crystal  space group  case  method  remark  result
NbAl3  I4/mmm  dissolved Zr, rich limits set by the pure elements or spontaneous vacancies, ignoring other compounds  optB86b-vdW on r2SCAN geometries  the same calculation in r2SCAN missed its lab check  equilibrium activation energy for diffusion by the Al vacancy mechanism, relative to its most stable site (Nb-rich limit) 3.08 eV; activation energy for Al-vacancy-mediated diffusion at equilibrium under Al-rich conditions, referenced to the most stable site 5.88 eV
PtAl2 (platinum dialuminide)  Fm-3m, No. 225  Cu in solid solution, element-rich limits at μi = μi(pure element) or where a vacancy formation energy reaches zero, other compounds neglected  PBEsol on r2SCAN geometries  the same calculation in r2SCAN missed its lab check  equilibrium activation energy for diffusion by the Al vacancy mechanism, relative to its most stable site (Pt-rich limit) 2.09 eV; activation energy for Al-vacancy-mediated diffusion at equilibrium under Al-rich conditions, referenced to the most stable site 5.36 eV
ScAl  Pm-3m, No. 221  Si in solid solution, element-rich limits at μi = μi(pure element) or where a vacancy formation energy reaches zero, other compounds neglected  PBEsol on r2SCAN geometries  the same calculation in r2SCAN missed its lab check; this route is in doubt  equilibrium activation energy for diffusion by the Al vacancy mechanism, relative to its most stable site (Sc-rich limit) 2.95 eV; activation energy for Al-vacancy-mediated diffusion at equilibrium under Al-rich conditions, referenced to the most stable site 3.88 eV
AuAl2  Fm-3m  dissolved Co, rich limits set by the pure elements or spontaneous vacancies, ignoring other compounds  RPBE on r2SCAN geometries  the same calculation in r2SCAN missed its lab check  equilibrium activation energy for diffusion by the Al vacancy mechanism, relative to its most stable site (Au-rich limit) 2.23 eV; activation energy for Al-vacancy-mediated diffusion at equilibrium under Al-rich conditions, referenced to the most stable site 4.74 eV
RhAl  Pm-3m  dissolved Ni, rich limits set by the pure elements or spontaneous vacancies, ignoring other compounds  optB86b-vdW on r2SCAN geometries  the same calculation in r2SCAN missed its lab check  equilibrium activation energy for diffusion by the Al vacancy mechanism, relative to its most stable site (Rh-rich limit) 2.89 eV; activation energy for Al-vacancy-mediated diffusion at equilibrium under Al-rich conditions, referenced to the most stable site 6.62 eV